DFT results

Compound & Space group & Case & Method & Remark & Interaction energy of the pair (negative for attraction) [eV] \\
\hline
La4Ni3CO7 & Cmme & close pair & DFT-PBEsol & doubtful & 0.026 \\
trigonal copper molybdenum nitride (CuMo$_7$N$_8$) & P3m1, trigonal & far pair & DFT-HSE06 & doubtful: it includes the strain energy of another functional's geometry & 0.118 \\
monoclinic strontium hafnium silicide (SrHf$_{14}$Si$_9$) & Cm, monoclinic & close pair & DFT-PBEsol & doubtful & -0.422 \\
W4Sn2TeS7Se4 & P1 & middle pair & DFT-HSE06 & doubtful: it includes the strain energy of another functional's geometry & 0.234 \\
triclinic Sn$_5$Au$_3$Ni$_3$La$_3$Sb & P1, triclinic & close pair & r²SCAN+SOC & doubtful: it includes the strain energy of another functional's geometry & -0.001 \\
triclinic rubidium barium copper antimonide (Rb$_9$BaCu$_2$Sb$_4$) & P1, triclinic & far pair & HSE12 & doubtful: it includes the strain energy of another functional's geometry & -1.555 \\
tetragonal PbSn$_5$SiO$_8$ & P-4m2, tetragonal & middle pair & PET-OMAD-S (machine-learned potential) & doubtful: the cells may differ in a second way, such as a distortion that only some of them made, so their differences needn't come from the stated change & 0.040 \\
triclinic yttrium gold oxide (Y$_7$AuO$_{12}$) & P1, triclinic & close pair & DFT-r2SCAN & doubtful: two programs disagree under PBEsol & -1.592 \\
tetragonal cadmium bismuth selenide (Cd$_7$BiSe$_8$) & P-4m2, tetragonal & far pair & DFT-HSE06 & doubtful: it includes the strain energy of another functional's geometry & 0.012 \\
Mg8C8GeN15 & P1 & middle pair & TM & doubtful: it includes the strain energy of another functional's geometry & -2.441 \\
orthorhombic nickel silver boride (Ni$_7$AgB$_4$) & Imma, orthorhombic & middle pair & r²SCAN+SOC & doubtful: it includes the strain energy of another functional's geometry & -0.221 \\
orthorhombic rhodium aluminum antimonide (Rh$_8$Al$_7$Sb) & Cmmm, orthorhombic & middle pair & DFT-HSE06 & doubtful: it includes the strain energy of another functional's geometry & -0.909 \\
Ga7HgP4As4 & P1 & close pair & GFN1-xTB (tight binding) & - & 0.055 \\
triclinic In$_7$CdP$_4$As$_3$Sb & P1, triclinic & middle pair & r²SCAN+SOC & doubtful: it includes the strain energy of another functional's geometry & 0.092 \\
rhombohedral zinc silver titanium oxide (Zn$_6$AgTi$_7$O$_{21}$) & R3, rhombohedral & far pair & PBEsol+U & doubtful: it includes the strain energy of another functional's geometry & -0.139 \\
monoclinic cobalt nickel germanide (CoNi$_6$Ge) & Cm, monoclinic & close pair & DFT-HSE06 & doubtful: it includes the strain energy of another functional's geometry & -0.198 \\